Simulation summary

## OH-containing amorphous SiO<sub>2</sub> (OH/Si molar ratio 1/6, cell composition Si<sub>36</sub>O<sub>75</sub>H<sub>6</sub>), one HCl molecule, at the bottleneck of one simulation cell, within a ring of 10 Si and 10 O, centered 0.68 Å from the nearest atom of the unperturbed glass, shortest contact H···O 1.56 Å
transition-state theory on r2SCAN+rVV10 results
remark: not checked against measurements; the glass is a bond-switching model; the top is approximate, as no saddle converged; uncertain by an order of magnitude or more; a real film may be far more permeable
log10 permeability coefficient (mol m⁻¹ s⁻¹ Pa⁻¹) for that cell at 200 °C, dilute gas: -33.7
log10 permeability coefficient (mol m⁻¹ s⁻¹ Pa⁻¹) for that cell at 400 °C, dilute gas: -28.4

## regular Al-O bond near the interface of Al2O3 on As-terminated In0.5Ga0.5As(001), 1.0 Å into the amorphous Al2O3 from interface 1, the upper As-terminated (001) face of In0.5Ga0.5As against Al2O3, total charge 0, reaction: Al-O + H2 → Al-H + H-O
r2SCAN meta-GGA results
remark: one path at one site in one model; the bonds that change differ from those named; not checked against measurements
ΔE‡ (forward): 2.21 eV
activation energy of the reverse reaction: 0.28 eV
reaction energy (negative = exothermic): 1.94 eV

## aniline adsorbed on chlorinated monoclinic HfO2(-111), with 2.3 terminal Cl and 6.9 bridging Cl per nm², not dissociated, surface concentration 0.76E14 cm-2
HSE06-D3//r2SCAN+rVV10 results
remark: not checked against measurements
E<sub>slab</sub>+ads − E<sub>slab</sub> − E<sub>ads</sub>,free: -0.76 eV

## W self-diffusion along the Σ11 (113)[1-10] symmetric tilt grain boundary in bcc W
RPBE results
remark: the same calculation in r2SCAN missed its lab check
formation energy of a W vacancy, E<sub>f</sub>^vac: 1.70 eV
energy of formation of a W self-interstitial: 1.49 eV

## reaction Ir(MeCp)* + O* → Ir(cyclo[C(CH2)CHCHCHCH])* + OH* on Ir(111)
r2SCAN+rVV10//rev-vdW-DF2 results
remark: the same calculation in rev-vdW-DF2 missed its lab check; the barrier may be too low, as DFT didn't follow the whole path
reaction barrier referenced to the separately adsorbed reactants: 1.34 eV

## hydroxylated wurtzite ZnO(0001) with 5.6 bridging OH per nm², after adsorbing 0.9 HF per nm², 1.08 nm^2 surface supercell
r2SCAN+rVV10 results
remark: a rebuilt layer, which a real surface needn't reach; the polar slab has an unscreened field
broken backbonds per supercell: 7

## gaseous AlH(SH), name: hydrido(sulfanyl)aluminium
B2GP-PLYP-D3(BJ)//ωB97X-D3(BJ) results
remark: not checked against measurements
first vertical ionization energy: 7.93 eV
first adiabatic ionization energy: 7.10 eV
VEA: 1.01 eV
EA (adiabatic): 1.42 eV
anion vertical detachment energy: 1.74 eV

## a-InGaZnO (In:Ga:Zn = 1:4:1), O atom (bonded to 3 Ga; to 3 Ga and 1 Zn without the defect; 3.04 Å from the defect) at an O vacancy holding one H (charge +1; as H on metal; the missing O was bonded to 1 In and 2 Ga; nearest metals Ga at 1.9 Å, In at 2.5 Å, Ga at 2.9 Å, Ga at 2.9 Å and Ga at 3.3 Å)
r2SCAN meta-GGA results
remark: such values missed their lab check; a learned potential made the glass
¹⁷O C_Q: 4.78 MHz
asymmetry parameter of the nuclear quadrupole interaction: 0.60

## gas-phase dissociation ZrCpH⁻ → ZrCp⁻ + H
ωB97M-V//ωB97X-D3(BJ) results
remark: not checked against measurements; a ground state's spin is unsure; spin-contaminated
0 K dissociation energy: 3.06 eV

## InP (F-43m), glide on (111) with slip vector 1/2[1-10], shuffle set
LDA on r2SCAN geometries results
remark: not checked against measurements
unstable stacking-fault energy, relaxed only along the normal: 932 mJ/m²

## anatase (TiO<sub>2</sub>), H–Al defect pair (H<sub>i</sub>–Al<sub>Ti</sub>), charge 0, C1 symmetry, local vibrational mode: the 2nd highest of 2, a bend or wag of H across its bond to O
HSE06 at r2SCAN's lattice results
wave number within the harmonic approximation: 984 1/cm

## SiO<sub>2</sub> (amorphous, F coverage 4.1 nm⁻²), etch step (*O)2SiF2 + CF4(g) → (*O)SiF3 + *OCF3 (CF4 breaking the Si-O back bond), Si site, starting coordination 2 F (1.56, 1.58 Å) + 2 O (1.60, 1.61 Å), rupture of the 1.61 Å bond, lateral cell area 1.45 nm²
r2SCAN+rVV10 results
remark: one patch of a glass that a learned potential made; one site of one small amorphous model; the surface is metastable, as it has a lower form; charges from the smooth valence density
summed Bader partial charge of the atoms supplied by the gas (transition state): -0.05 e
total QTAIM charge of the gas-derived atoms with the reaction products adsorbed: -0.27 e

## α-Al<sub>2</sub>O<sub>3</sub> (R-3c), H–F defect pair (H<sub>i</sub>–F<sub>O</sub>), charge -1, spin 1/2, about C1 symmetry, nucleus: Al with 5 O at 1.85 to 2.13 Å, with the most spin
DD-PBE0 on HSE06 geometries results
remark: this charge is never the stable one; the isotropic part lacks core polarization
isotropic hyperfine parameter a for ²⁷Al: 962 MHz
²⁷Al anisotropic hyperfine constant b (A∥ = a + 2b): 31.7 MHz

## Os (P6<sub>3</sub>/mmc), freestanding 3.09 nm (10-10) film, 26 atomic layers thick, outermost Os layer on each side 0.79 Å from the subsurface layer before relaxation
r2SCAN meta-GGA results
remark: magnetic here, unlike the bulk, perhaps spuriously
geometry-optimised interlayer separation (layers 1 and 2 from the top): 0.661 Å
geometry-optimised interlayer separation (layers 2 and 3 from the top): 1.583 Å
geometry-optimised interlayer separation (layers 3 and 4 from the top): 0.780 Å

## gaseous SnCl2(NEt2), name: dichloro(diethylamido)tin
ωB97M-V//ωB97X-D3(BJ) results
N 2p contribution to the orbital occupied by the extra electron at the optimized anion geometry: 72 %
H 1s contribution to the orbital occupied by the extra electron at the optimized anion geometry: 11 %
C 2p contribution to the orbital occupied by the extra electron at the optimized anion geometry: 6 %
Cl 3p contribution to the orbital occupied by the extra electron at the optimized anion geometry: 5 %
root-mean-square radius of the excess electron's orbital at the optimized anion geometry: 1.6 Å

## the gas-phase reaction Co(acac)2 → Co(acac) + acac, acac: acetylacetonato
PBE0-D3(BJ) results
remark: not checked against measurements
ΔH<sub>diss</sub>(298 K) of the bond: 443.5 kJ mol⁻¹
ΔS(298 K, 1 bar) for the reaction: 212 J/(mol K)

## conversion of adsorbed CH<sub>3</sub>N(C)CHCN(CH<sub>2</sub>)CH<sub>3</sub> and adsorbed oxygen into adsorbed CH<sub>3</sub>N(C)CHCN(CH)CH<sub>3</sub> and adsorbed OH on Co(0001)
RPBE//rev-vdW-DF2 results
remark: not checked against measurements
energy change of the surface reaction, each species adsorbed on its own: -0.02 eV

## the aqueous reaction CH3C(O)OOH + SnH3(GeH3) → CH3COOH + SnH3(OGeH3), undissociated molecules at 1 mol/L in pure water, no explicit solvent
LC-ωPBE-D3(BJ)/SMD//B3LYP-D4 results
remark: checked against only a few measurements
Δ<sub>r</sub>G(25 °C): -334.8 kJ mol⁻¹

## reaction of [Hf(OH)<sub>2</sub>(H<sub>2</sub>O)<sub>6</sub>]²⁺ with H<sub>3</sub>PO<sub>4</sub> in water to give [Hf(HPO<sub>4</sub>)(H<sub>2</sub>O)<sub>6</sub>]²⁺ and 2 H<sub>2</sub>O, ligand, in any protonation state: phosphate
PBE0-D3(BJ)/SMD//B3LYP-D4 with 12 explicit outer waters results
remark: not checked against measurements, and ωB97M-V/SMD's mean absolute error on binding constants is 1.8 log units
log K at 25 °C: 7.0

## gas-phase electron-impact reaction e + HSCH<sub>2</sub>CH<sub>2</sub>SH → CH<sub>2</sub>CH<sub>2</sub>SH⁺ + SH + 2e with rearrangement of the cation, parent molecule: 1,2-ethanedithiol
B2GP-PLYP-D3(BJ)//ωB97X-D3(BJ) results
remark: not checked against measurements
thermochemical threshold at 0 K: 9.73 eV

## amorphous In-Zn oxide (In:Zn = 1:3), In atom (bonded to 5 O at 2.11 to 2.27 Å), defect-free, quenched sample 4
HSE06 on r2SCAN geometries results
remark: such values missed their lab check, which had only other elements; a learned potential made the glass
¹¹⁵In NQCC (C_Q): 259 MHz

## gas-phase reaction BMe2(iBu) → BHMe2 + Me2C=CH2
transition-state theory on PBE0-D3(BJ)//ωB97M-V results
remark: not checked against measurements; the saddle lies below the separated products
log10 of the high-pressure-limit rate constant in s⁻¹ at 200 °C: -0.7
log10 of the high-pressure-limit rate constant in s⁻¹ at 300 °C: 1.6
log10 of the high-pressure-limit rate constant in s⁻¹ at 400 °C: 3.2

## monoclinic (P21/c) Hf0.5Zr0.5O2 with La on 12.5% of the cation sites, Ce on 6.25% of the cation sites and compensating vacancies on 3.12% of the O sites, stress-free, one quasi-random Hf13Zr13La4Ce2O62 cell
r2SCAN+rVV10 results
Born effective charge Z* of La (average): 4.29 e
Born effective charge Z* of Hf (average): 5.11 e
Born effective charge Z* of Zr (average): 5.26 e
Born effective charge Z* of Ce (average): 5.35 e
Born effective charge Z* of O (average): -2.62 e

## a-InGaZnO (In:Ga:Zn = 2:1:1), O atom (neighbours Ga at 1.86 Å (which has 4 O), Ga at 1.87 Å (4 O), In at 2.12 Å (6 O)), quenched structure 2, no defects, broadening of 1 eV, energy axis shifted so the ZnO peak matches experiment
r2SCAN with a full core hole results
remark: such values missed their lab check; a learned potential made the glass
O K-edge absorption threshold (taken at a cross-section of 0.25 Mb): 532.50 eV
O K-edge XAS centroid (528–548 eV): 538.62 eV
energy of the 1st of 3 peaks in the oxygen K-edge X-ray absorption spectrum: 535.1 eV
O K-edge absorption peak energy (2nd of 3 peaks): 537.4 eV
O K-edge photoabsorption peak location (no. 3 of 3): 544.4 eV

## single gas-phase pair of neutral Te atoms, lowest-energy electronic solution found, vs. two non-interacting atoms
scalar-relativistic CCSD(T) results
remark: not checked against measurements
V(r = 1.5 Å): 42.21 eV
V(r = 1.6 Å): 28.04 eV
V(r = 1.8 Å): 10.97 eV
V(r = 2 Å): 2.649 eV
V(r = 2.2 Å): -1.101 eV
V(r = 2.4 Å): -2.498 eV

## SiGe (F-43m) with Sb on 3.7% of the Si sites (8.7×10²⁰ cm⁻³), ordered alloy, periodic array of neutral dopants, at the undoped r2SCAN lattice, no spin-orbit coupling
TASK on r2SCAN geometries results
remark: not checked against measurements
free-electron density normalized to the dopant density (n/N<sub>dop</sub>): 1

## amorphous InGaZnO<sub>4</sub> cooled from the melt at 3 K/ps, O atom (bonded to 1 In, 2 Ga and 1 Zn; 2.87 Å from the defect) at an O vacancy holding one H (charge +1; as H on metal; the missing O was bonded to 2 In and 1 Ga; nearest metals Ga at 1.8 Å, In at 2.0 Å, In at 2.4 Å, Zn at 3.2 Å and Zn at 3.3 Å)
LAK on r2SCAN geometries results
remark: such values missed their lab check; a learned potential made the glass
¹⁷O C_Q: -0.86 MHz

## (111) face of silicon with one hydrogen atom chemisorbed on every outermost atom, reaction Si-H* + Si2Cl6 → Si-Si(SiCl3)Cl2* + HCl (ligand exchange on a hydrogen-ended surface; SiCl3 = trichlorosilyl), slab area 1.15 nm² per cell
HSE06-D3(BJ)//r2SCAN+rVV10 with a ωB97M-V cluster correction results
remark: not checked against measurements
energy barrier relative to the adsorbed reactants: 2.69 eV
TS energy relative to isolated reactants: 2.23 eV
ΔE‡_rev (adsorbed products → TS): 2.06 eV
overall E<sub>a</sub> (max. rise from any state to a later state, incl. desorption): 2.69 eV

## conversion of adsorbed MoO<sub>2</sub>Cl<sub>2</sub> and adsorbed hydrogen into adsorbed MoO<sub>2</sub>Cl and adsorbed HCl on Mo(110)
r2SCAN+rVV10//rev-vdW-DF2 results
remark: this method puts whole depositions too far uphill
energy change of the surface reaction, each species adsorbed on its own: 2.26 eV

## surface-bound Al(CH<sub>3</sub>) on aluminum-terminated RuAl(100)
r2SCAN+rVV10//rev-vdW-DF2 results
remark: the same calculation in rev-vdW-DF2 missed its lab check
E<sub>form</sub> (ref. Al(s), CH<sub>4</sub>(g), H<sub>2</sub>(g)): 1.31 eV

## polar orthorhombic (Pca21) ZrO<sub>2</sub> with Ce on 6.25% of the cation sites, in-plane lattice fixed to the polar phase's (111) plane at -3% biaxial strain, most stable orientation of this phase, one Zr<sub>30</sub>Ce<sub>2</sub>O<sub>64</sub> special quasirandom structure
r2SCAN+rVV10 results
remark: not checked against measurements
energy relative to the polar orthorhombic Pca2_1 film: -0.7 meV per formula unit

## sublimation Cu3(C5ClF6N2)3(s) → Cu3(C5ClF6N2)3(g) (C5ClF6N2 has SMILES FC(F)(F)c1n[n-]c(C(F)(F)F)c1Cl), molecular crystal in P-1 with Z = 2 in the primitive cell, ordered approximant of a disordered structure
r2SCAN+rVV10//rev-vdW-DF2 results
remark: the same calculation in rev-vdW-DF2 missed its lab check on differences between like compounds
static energy of sublimation ΔE<sub>sub</sub>, phonons and molecular vibrations excluded: 208.7 kJ mol⁻¹
Δ<sub>sub</sub>H at 298 K (approximated by static Δ<sub>sub</sub>E − 2RT): 203.8 kJ mol⁻¹